Simulation summary

Q: What does r2SCAN+rVV10 give for wurtzite Al0.83Sc0.17N with Y on 8.33% of the cation sites (stress-free, one quasi-random Al36Sc8Y4N48 cell)?
A: The V/N_cation is 22.95 Å3, the axial ratio c/a is 1.551 and the average internal parameter u is 0.3912.

Q: What does r2SCAN+rVV10 give for La-substituted polar orthorhombic HfO₂ with La on 6.25% of cation sites and 1.56% of the O sites vacant to compensate it ((111) film at 0% biaxial strain, one quasi-random Hf30La2O63 cell)?
A: The V/N_cation is 33.81 Å3, the avg. polar displacement of anions vs. ideal fluorite lattice sites is 0.277 Å and the average in-plane stress (positive = tensile, negative = compressive) is 0.2 GPa.

Q: What does r2SCAN+rVV10 give for wurtzite Ga0.75Sc0.25N with La on 4.17% of the cation sites (stress-free, one quasi-random Ga34Sc12La2N48 cell, uniform polarization reversal through the layered hexagonal structure)?
A: The volume per cation at the transition state is 23.91 Å3, the axial ratio c/a of the saddle-point configuration is 1.344 and the calculated Eg (at the transition state) is 1.8 eV.

Task: estimate the r2SCAN+rVV10 result for wz-AlN with Y on 8.33% of all cation sites, ordered into alternate cation layers along c (stress-free, Al44Y4N48 cell).
Answer: V/N_cation 21.80 Å3, axial ratio c/a 1.589 and average internal parameter u 0.3839